Computed values

Compound	Case	Functional	Remark	Result
a-InGaZnO4 (low density, 5.24 g/cc)	O atom (bonded to 1 In and 2 Zn at 1.87 to 2.00 Å), defect-free, quenched sample 3	r2SCAN with semicore states	such values missed their lab check; a learned potential made the glass	¹⁷O NMR quadrupolar coupling parameter C_Q 5.13 MHz
α-cristobalite SiO2(101) with 4.9 single silanols per nm²	O atom (in C4H13N2OZr; bonded to H and Zr; accepting an H bond from O) of the adsorbed product of the step O-Zr(NMe2)3* + H2O → O-Zr(NMe2)2(OH)* + HNMe2 (earlier: Zr(NMe2)4 binds at O-H and loses NMe2 as HNMe2), coverage 0.61 per nm²	r2SCAN ΔSCF on r2SCAN+rVV10 geometries	not checked against measurements; the product may have lower forms	O 1s CLS relative to O coordinated to 2 H in an isolated H2O molecule -2.53 eV; initial-state O 1s chemical shift referenced to O bonded to 2 H atoms in the free H2O molecule 0.20 eV; screening contribution to the O 1s binding energy shift with respect to O bound to 2 H atoms in gaseous H2O -2.73 eV